First-principles data

1. rhombohedral BaNiF6 (11-20)/orthorhombic CsCuO (110) stack: r²SCAN+rVV10 work of separation W_sep 0.91 J m-2, shortest interatomic distance across the interface 2.80 Å, interfacial dipole energy 5.02 eV
2. a-HfO2 with a MoNb metal gate: r²SCAN (remark: a learned potential made the glass) metal work function after separation from the dielectric 3.951 eV, unrelaxed work of separation 2.819 J m-2
3. Ni2Si in contact with Si (001), with segregated La: r²SCAN interface energy 0.94 J m-2
4. hexagonal AuSn (0001)/hexagonal Sr (0001) stack: r²SCAN+rVV10 work of separation W_sep 2.84 J m-2, shortest interatomic distance across the interface 3.05 Å, contact potential across the interface 1.95 eV